Simulation summary

r²SCAN gives germanium (space group Fd-3m) substitutionally doped with titanium to 6.8×10²⁰ atoms/cm³ (1.56 atomic percent) (periodic impurity array (q = 0), undoped r2SCAN latt. params., site sym. -43m) (remark: not checked against measurements) an average Ti nearest-neighbor distance of 2.518 angstrom, an off-site displacement of the titanium atom of 0.00 angstrom and a mean nearest-neighbour distance at the substitution site in the pristine host of 2.458 angstrom.

r²SCAN gives rutile GeO2 (P42/mnm) with Ti on 6.25% of the Ge sites (2.2×10²¹ cm⁻³) (periodic array of neutral dopants, at the undoped r2SCAN lattice, site symmetry mmm) (remark: not checked against measurements) an average Ti nearest-neighbor distance of 1.935 angstrom, a shortest nearest-neighbour bond length at the titanium atom of 1.925 angstrom, a length of the longest bond between titanium and its nearest neighbours of 1.954 angstrom, an off-site displacement of the titanium atom of 0.00 angstrom and a mean nearest-neighbour distance at the substitution site in the pristine host of 1.888 angstrom.